{"formula": "Ti(CH₃)Cl₃(g) + 4 SiH₂Cl₂(g) → TiSi₂(s) + 2 SiCl₂(g) + CH₄(g) + 7 HCl(g)", "xc": "RPBE//rev-vdW-DF2", "remark": "this method missed its lab check, putting depositions too far uphill", "ΔE_elec of reaction [eV]": 6.79, "free energy of reaction, ΔG_r, at 200 °C and a partial pressure of 1 bar for each gas [eV]": 3.70, "free energy of reaction, ΔG_r, at 300 °C and a partial pressure of 1 bar for each gas [eV]": 3.09, "free energy of reaction, ΔG_r, at 400 °C and a partial pressure of 1 bar for each gas [eV]": 2.48}
{"formula": "reaction 1/3 [CuI]3(g) + 1/8 Si2H6(g) → Cu(s) + 1/4 SiI4(g) + 3/8 H2(g)", "xc": "optB88-vdW//rev-vdW-DF2", "remark": "this method missed its lab check, putting depositions too far uphill", "ΔE_elec of reaction [eV]": -0.54, "free energy of reaction, ΔG_r, at 200 °C and a partial pressure of 1 bar for each gas [eV]": -0.52, "free energy of reaction, ΔG_r, at 300 °C and a partial pressure of 1 bar for each gas [eV]": -0.52, "free energy of reaction, ΔG_r, at 400 °C and a partial pressure of 1 bar for each gas [eV]": -0.51}
{"formula": "the reaction Ir(CH2CHCH2)(CO)3(g) + 7/2 H2(g) → Ir(s) + 3 CO(g) + 3 CH4(g)", "xc": "rev-vdW-DF2", "remark": "this method missed its lab check, putting depositions too far uphill", "ΔE_elec of reaction [eV]": -1.45, "free energy of reaction, ΔG_r, at 200 °C and a partial pressure of 1 bar for each gas [eV]": -2.26, "free energy of reaction, ΔG_r, at 300 °C and a partial pressure of 1 bar for each gas [eV]": -2.50, "free energy of reaction, ΔG_r, at 400 °C and a partial pressure of 1 bar for each gas [eV]": -2.72}
{"formula": "the reaction HfBr4(g) + 4 SiH2Cl2(g) → HfSi2(s) + 2 SiBr2(g) + 8 HCl(g)", "xc": "rev-vdW-DF2", "remark": "this method missed its lab check, putting depositions too far uphill", "ΔE_elec of reaction [eV]": 9.31, "free energy of reaction, ΔG_r, at 200 °C and a partial pressure of 1 bar for each gas [eV]": 6.02, "free energy of reaction, ΔG_r, at 300 °C and a partial pressure of 1 bar for each gas [eV]": 5.38, "free energy of reaction, ΔG_r, at 400 °C and a partial pressure of 1 bar for each gas [eV]": 4.73}
{"formula": "overall reaction WOCl₄(g) + CO(g) = W(s) + CO₂(g) + 2Cl₂(g)", "xc": "r²SCAN+rVV10//rev-vdW-DF2", "remark": "this method missed its lab check, putting depositions too far uphill", "ΔE_elec of reaction [eV]": 4.31, "free energy of reaction, ΔG_r, at 200 °C and a partial pressure of 1 bar for each gas [eV]": 3.83, "free energy of reaction, ΔG_r, at 300 °C and a partial pressure of 1 bar for each gas [eV]": 3.73, "free energy of reaction, ΔG_r, at 400 °C and a partial pressure of 1 bar for each gas [eV]": 3.63}
{"formula": "the reaction Co(iPr-dad)2(g) + 2/3 Si3H8(g) → CoSi2(s) + 4 CH3CCH(g) + 4 HCN(g) + 26/3 H2(g)", "case": "iPr-dad: 1,4-diisopropyl-1,4-diazabutadiene", "xc": "optB88-vdW//rev-vdW-DF2", "remark": "this method missed its lab check, putting depositions too far uphill", "ΔE_elec of reaction [eV]": 14.24, "free energy of reaction, ΔG_r, at 200 °C and a partial pressure of 1 bar for each gas [eV]": 1.75, "free energy of reaction, ΔG_r, at 300 °C and a partial pressure of 1 bar for each gas [eV]": -0.41, "free energy of reaction, ΔG_r, at 400 °C and a partial pressure of 1 bar for each gas [eV]": -2.59}
{"formula": "reaction 1.362 W(s) + CO(g) → 0.02128 W17O47(s) + WC(s)", "xc": "rev-vdW-DF2", "remark": "not checked against measurements", "ΔE_elec of reaction [eV]": -2.87, "free energy of reaction, ΔG_r, at 200 °C and a partial pressure of 1 bar for each gas [eV]": -1.94, "free energy of reaction, ΔG_r, at 300 °C and a partial pressure of 1 bar for each gas [eV]": -1.75, "free energy of reaction, ΔG_r, at 400 °C and a partial pressure of 1 bar for each gas [eV]": -1.57}
{"formula": "reaction of gaseous ZrBr₄ with 4 SiH₄(g) to give solid ZrSi₂, 2 SiBr₂(g) and 8 H₂(g)", "xc": "r²SCAN+rVV10//rev-vdW-DF2", "remark": "this method missed its lab check, putting depositions too far uphill", "ΔE_elec of reaction [eV]": 3.61, "free energy of reaction, ΔG_r, at 200 °C and a partial pressure of 1 bar for each gas [eV]": 0.57, "free energy of reaction, ΔG_r, at 300 °C and a partial pressure of 1 bar for each gas [eV]": 0.01, "free energy of reaction, ΔG_r, at 400 °C and a partial pressure of 1 bar for each gas [eV]": -0.58}
{"formula": "reaction Ti(C6H6)2(g) + (CH3)3CNH2(g) → TiN(s) + 2 C6H6(g) + CH3C(CH2)CH3(g) + 3/2 H2(g)", "xc": "r²SCAN+rVV10//rev-vdW-DF2", "remark": "this method missed its lab check, putting depositions too far uphill", "ΔE_elec of reaction [eV]": -2.08, "free energy of reaction, ΔG_r, at 200 °C and a partial pressure of 1 bar for each gas [eV]": -4.01, "free energy of reaction, ΔG_r, at 300 °C and a partial pressure of 1 bar for each gas [eV]": -4.34, "free energy of reaction, ΔG_r, at 400 °C and a partial pressure of 1 bar for each gas [eV]": -4.66}
{"formula": "reaction of MoF₆ gas with 6 SiH(CH₃)₃ gas to form solid molybdenum, 6 SiF(CH₃)₃(g) and 3 H₂(g)", "xc": "rev-vdW-DF2", "remark": "this method missed its lab check, putting depositions too far uphill", "ΔE_elec of reaction [eV]": -6.89, "free energy of reaction, ΔG_r, at 200 °C and a partial pressure of 1 bar for each gas [eV]": -8.08, "free energy of reaction, ΔG_r, at 300 °C and a partial pressure of 1 bar for each gas [eV]": -8.30, "free energy of reaction, ΔG_r, at 400 °C and a partial pressure of 1 bar for each gas [eV]": -8.54}
{"formula": "reaction Ni(tmeda)Cl2(g) + 2/3 NH3(g) → Ni(s) + tmeda(g) + 1/3 N2(g) + 2 HCl(g)", "case": "tmeda: tetramethylethylenediamine", "xc": "rev-vdW-DF2", "remark": "this method missed its lab check, putting depositions too far uphill", "ΔE_elec of reaction [eV]": 1.21, "free energy of reaction, ΔG_r, at 200 °C and a partial pressure of 1 bar for each gas [eV]": -0.35, "free energy of reaction, ΔG_r, at 300 °C and a partial pressure of 1 bar for each gas [eV]": -0.61, "free energy of reaction, ΔG_r, at 400 °C and a partial pressure of 1 bar for each gas [eV]": -0.88}
{"formula": "the reaction Rh(MeCp)(chd)(g) + 33/4 O2(g) → Rh(s) + C6H6(g) + 6 CO2(g) + 9/2 H2O(g)", "case": "chd: 1,3-cyclohexadiene", "xc": "RPBE//rev-vdW-DF2", "remark": "this method missed its lab check, putting depositions too far uphill", "ΔE_elec of reaction [eV]": -34.43, "free energy of reaction, ΔG_r, at 200 °C and a partial pressure of 1 bar for each gas [eV]": -35.64, "free energy of reaction, ΔG_r, at 300 °C and a partial pressure of 1 bar for each gas [eV]": -35.93, "free energy of reaction, ΔG_r, at 400 °C and a partial pressure of 1 bar for each gas [eV]": -36.23}
{"formula": "reaction HfBr₄(g) + 3/2 SiH₃Cl(g) → HfSi(s) + 1/2 SiHCl₃(g) + 4 HBr(g)", "xc": "optB88-vdW//rev-vdW-DF2", "remark": "this method missed its lab check, putting depositions too far uphill", "ΔE_elec of reaction [eV]": 4.09, "free energy of reaction, ΔG_r, at 200 °C and a partial pressure of 1 bar for each gas [eV]": 2.92, "free energy of reaction, ΔG_r, at 300 °C and a partial pressure of 1 bar for each gas [eV]": 2.70, "free energy of reaction, ΔG_r, at 400 °C and a partial pressure of 1 bar for each gas [eV]": 2.48}
{"formula": "reaction Ru(acac)2(CO)2(g) + Al(C2H5)3(g) → RuAl(s) + 3/2 CHCCCH(g) + 3 C2H4(g) + 6 CO(g) + 7 H2(g)", "case": "acac: acetylacetonate", "xc": "r²SCAN+rVV10//rev-vdW-DF2", "remark": "this method missed its lab check, putting depositions too far uphill", "ΔE_elec of reaction [eV]": 18.39, "free energy of reaction, ΔG_r, at 200 °C and a partial pressure of 1 bar for each gas [eV]": 5.79, "free energy of reaction, ΔG_r, at 300 °C and a partial pressure of 1 bar for each gas [eV]": 3.60, "free energy of reaction, ΔG_r, at 400 °C and a partial pressure of 1 bar for each gas [eV]": 1.42}
{"formula": "reaction Sc(MeCp)3(g) + SiH3N(CH3)2(g) → ScSi(s) + 3 cyclo[C(CH2)CHCHCHCH](g) + CH3NCH2(g) + 7/2 H2(g)", "xc": "RPBE//rev-vdW-DF2", "remark": "this method missed its lab check, putting depositions too far uphill", "ΔE_elec of reaction [eV]": 5.65, "free energy of reaction, ΔG_r, at 200 °C and a partial pressure of 1 bar for each gas [eV]": 1.34, "free energy of reaction, ΔG_r, at 300 °C and a partial pressure of 1 bar for each gas [eV]": 0.60, "free energy of reaction, ΔG_r, at 400 °C and a partial pressure of 1 bar for each gas [eV]": -0.15}
{"formula": "reaction Ta(N(CH3)2)5(g) + 6 NH3(g) → TaN(s) + 10 HCN(g) + 19 H2(g)", "xc": "rev-vdW-DF2", "remark": "this method missed its lab check, putting depositions too far uphill", "ΔE_elec of reaction [eV]": 21.80, "free energy of reaction, ΔG_r, at 200 °C and a partial pressure of 1 bar for each gas [eV]": 3.20, "free energy of reaction, ΔG_r, at 300 °C and a partial pressure of 1 bar for each gas [eV]": 0.26, "free energy of reaction, ΔG_r, at 400 °C and a partial pressure of 1 bar for each gas [eV]": -2.73}